{"compound": "BaIn2Te2Se2", "space_group": "C2", "method": "DD-PBE0", "computed band gap [eV]": 2.42}
{"compound": "tetragonal GeSi2", "space_group": "I-4m2", "system": "under biaxial strain of -3% in the (001) plane", "method": "LDA", "energy relative to the unstrained cell [meV/atom]": 19.85, "mean in-plane stress, positive in tension [GPa]": -5.333}
{"compound": "trigonal AlGeP", "space_group": "P3m1", "method": "LAK", "electron effective mass [electron masses]": 0.39}
{"compound": "monoclinic Cs2ThBr2I4", "space_group": "C2/m", "method": "TASK", "remark": "doubtful", "hole mass (harmonic mean over directions) [m_e]": 2.348}
{"compound": "rhombohedral RbSnP", "space_group": "R3m", "method": "PBEsol", "hole mass (harmonic mean over directions) [m_e]": 0.331, "shear modulus (Hill average) [GPa]": 18.62, "Young's modulus (Hill average) [GPa]": 46.36, "elastic constant C11 [GPa]": 61.74, "elastic constant C12 [GPa]": 20.72}
{"compound": "orthorhombic IrGa", "space_group": "Pnma", "method": "PBEsol", "density of states within about 0.2 eV of the Fermi level [states/eV per atom]": 0.478}
{"compound": "ZrIr2Zn", "space_group": "Fm-3m", "system": "on the lattice of ZrCu2Zn", "method": "r2SCAN", "remark": "doubtful: two programs disagree under PBEsol", "Drude plasma energy (mean over directions) [eV]": 2.045}
{"compound": "CaNi2Ge2", "space_group": "I4/mmm", "method": "HSE06", "computed band gap [eV]": 0.00}
{"compound": "tetragonal RuPb2", "space_group": "I4/mcm", "system": "at 6 GPa", "method": "r²SCAN+SOC", "volume [Å³ per atom]": 20.6}
{"compound": "monoclinic YSc5Se3S3", "space_group": "Cm", "method": "PBEsol", "volume [Å³ per atom]": 19.0}
{"compound": "Na2TiF6", "space_group": "P-31m", "method": "PET-MAD-S 1.6 (machine-learned potential)", "lowest optical phonon at the zone centre (negative if imaginary) [cm⁻¹]": 19.85}
{"compound": "cubic ordered Zn0.25Hg0.75S", "space_group": "P-43m", "method": "r2SCAN", "energy of mixing from ZnS and HgS in the F-43m structure [meV/atom]": 11.89}
{"compound": "tetragonal BaMgAg2Al", "space_group": "I-4m2", "method": "SCAN", "density of states within about 0.2 eV of the Fermi level [states/eV per atom]": 0.537}
{"compound": "monoclinic ordered Cs0.5Na0.5InBr2", "space_group": "P2/m", "method": "HSE06", "lowest optical phonon at the zone centre (negative if imaginary) [cm⁻¹]": -43.25}
{"compound": "trigonal La2AgIn3", "space_group": "P3m1", "system": "at 1.5 GPa", "method": "HSE06", "remark": "without LO-TO splitting", "highest zone-center phonon [cm⁻¹]": 163}
{"compound": "monoclinic Rb2NaInI2Cl2", "space_group": "P2/m", "method": "PET-MAD-S 1.6 (machine-learned potential)", "formation energy [eV per atom]": -1.61}
{"compound": "KAg2SbSe4", "space_group": "I-42m", "system": "+1% biaxial strain in the (100) plane, other dimensions held", "method": "HSE06", "computed smallest direct gap [eV]": 1.835, "energy relative to the unstrained cell [meV/atom]": 0.977, "mean in-plane stress, positive in tension [GPa]": 0.561}
{"compound": "orthorhombic Sr2CdAsSb", "space_group": "Cmc2_1", "system": "under biaxial strain of +0.5% in the (010) plane", "method": "r2SCAN", "lowest optical phonon at the zone centre (negative if imaginary) [cm⁻¹]": 51.00}
{"compound": "BaB2SiS6", "space_group": "P1", "method": "PBEsol", "elastic Debye temperature [K]": 384.1}
{"compound": "cubic AlN", "space_group": "F-43m", "method": "HSE06+BSE", "refractive index at 589 nm with excitons": 2.274, "experiment": "AlN (P63mc): refractive index 2.15 (infrared)"}
{"compound": "rhombohedral HfSn2Se6", "space_group": "R-3", "system": "+1.2% strain applied along the [11-20] axis", "method": "HSE06+D3(BJ)", "computed smallest direct gap [eV]": 1.094, "energy relative to the unstrained cell [meV/atom]": 1.050, "uniaxial stress, positive in tension [GPa]": 1.122}
{"compound": "alpha-NiS", "space_group": "P6_3/mmc", "method": "SCAN+rVV10", "density of states within about 0.2 eV of the Fermi level [states/eV per atom]": 0.616}
{"compound": "monoclinic MnTa2O6", "space_group": "C2/m", "system": "keeping the MnV2O6 lattice", "method": "PBEsol+U", "magnetic moment [μB per atom]": 0.56}
{"compound": "trigonal ordered Ga0.5Al0.5As0.25Sb0.75", "space_group": "P3m1", "system": "under biaxial strain of -1% in the (11-20) plane", "method": "PET-MAD-S 1.6 (machine-learned potential)", "remark": "without LO-TO splitting", "highest zone-center phonon [cm⁻¹]": 339}